Calculated properties

A (001)-oriented surface of V₂Al₃ (P4₁32) (11.6 Å thick layer) was studied in r2SCAN, where its electronic density of states near the Fermi level (within about 0.2 eV) equals 0.692 states/eV per atom.

The (11-20) surface of LaZnAsN (P63mc) (8.0 Å film) was studied in PBEsol, where its work function Φ equals 4.11 eV.

Within PBEsol, HfMn₄Ga (F4̄3m) is found to have an electronic density of states near the Fermi level (within about 0.4 eV) of 1.268 states/eV per atom, a spin polarisation in the vicinity of the Fermi level of 14.89 % and a maximum site-projected spin moment of 0.284 μ_B.

A neutral vacancy on the titanium sublattice (14-fold site) in ScTi₄Rh₅ (P4/mmm) (periodic cell with 40 atoms) was studied in HSE06, where its electronic density of states near the Fermi level (within about 0.4 eV) equals 0.644 states/eV per atom.

Iron replacing nickel in SrNiGe₃ (I4mm) (on 1 of 5 sublattice sites) was studied in r²SCAN+rVV10, where its substitution energy E_sub equals 1.34 eV.

A (110)-oriented surface of TiHg (P4/mmm) (12.7 Å thick layer) was studied in HISS (remark: doubtful: it includes the strain energy of another functional's geometry), where its surface energy per unit area equals 1.17 J/m².

Ba₂Pt₆SiAs (R3̄m) was studied in MACE-MPA-0 (machine-learned potential) (remark: without LO-TO splitting), where its highest Γ-point phonon frequency equals 397 cm^-1.

MnFeCoPd (P4mm) was studied in r2SCAN (remark: doubtful: it relaxed to a cell whose proportions differ from the given one's by over 8%), where its isotropic aggregate VP equals 5.341 km s⁻¹, its polycrystalline shear wave velocity equals 2.903 km s⁻¹ and its θD from elastic constants equals 408.4 K.

Within HSE06, a neutral native indium interstitial in Ag₉In₂Bi (P4/mmm) (periodic cell with 24 atoms) is found to have an electronic density of states near the Fermi level (within about 0.4 eV) of 0.233 states/eV per atom.

ordered Y₂AgIn₀.₅Ga₀.₅ (R3̄m) was studied in HSE12, where its electronic density of states near the Fermi level (within about 0.2 eV) equals 0.430 states/eV per atom.

Within rev-vdW-DF2, a neutral aluminum-on-yttrium antisite (6-fold site) in Y₃Al₂ (P4/mbm) (supercell of 30 atoms, under yttrium-rich conditions) (remark: doubtful: it includes the strain energy of another functional's geometry) is found to have a formation energy of 2.18 eV.

Lead replacing tin in kesterite-type MgCu₂SnSe₄ (on 1 of 4 sublattice sites) was studied in r²SCANh, where its computed energy of the lowest unoccupied state relative to the highest occupied state equals 0.565 eV.

Within r2SCAN, a (100)-oriented surface of ordered In₀.₂Ga₀.₆Al₀.₂P (Imm2) (5.9 Å thick layer) is found to have an IP of 5.50 eV.

Zr substituting for Ti (6-fold site) in Ti3Ni4Si4 (C2/m) (1 in 9) was studied in PBEsol+DMFT, where its largest long-lived d-shell local moment in the paramagnetic state equals 0.086 μ_B and its largest instantaneous d-shell magnetic moment equals 1.623 μ_B.

Within N12, CsCd₄PAs₂ (P4/mmm) is found to have a mean atomic volume of 26.5 Å³ per atom.

Within r2SCAN, aluminum replacing lead in Na₂CdPbO₄ (P2/m) (on 1 of 4 sublattice sites) is found to have a total spin moment per cell of 1 μ_B and a maximum site-projected spin moment of 0.232 μ_B.

A (112̄0)-oriented surface of ζ-V₄C₃ (7.2 Å thick layer) was studied in LDA, where its electronic density of states near the Fermi level (within about 0.2 eV) equals 0.746 states/eV per atom.

Within PBEsol, HfPdAu2 (Pmmn) is found to have an electronic density of states near the Fermi level (within about 0.4 eV) of 0.389 states/eV per atom.

Tl₂LiAgIBrCl₂ (Pmm2) was studied in vdW-DF-cx, where its mean atomic volume equals 28.8 Å³ per atom.

Within r2SCAN, VGaF₆ (P1̄) is found to have a net magnetic moment μ of 0.25 μB/atom.

V₂WSi₂ (P4/mbm) was studied in r2SCAN, where its electronic density of states near the Fermi level (within about 0.4 eV) equals 0.714 states/eV per atom.

Within HSE06, ordered Sc₂Te₀.₅Se₀.₅ (Cmcm) is found to have a mean atomic volume of 21.0 Å³ per atom.

Within r2SCAN, strontium replacing yttrium in YScIn₂N₄ (P2₁/m) (on 1 of 4 sublattice sites) is found to have a cell parameter a of 5.716 Å, a b of 3.331 Å, a lattice parameter c of 11.06 Å, an average distance from the dopant site to its 6 nearest neighbors of 2.498 Å and a relative change in mean atomic volume of 1.232 %.

Platinum replacing nickel in CaNi₂O₅ (Pmmn) (on 1 of 8 sublattice sites) was studied in vdW-DF-C09 (remark: doubtful: it includes the strain energy of another functional's geometry), where its substitution energy E_sub equals 1.77 eV.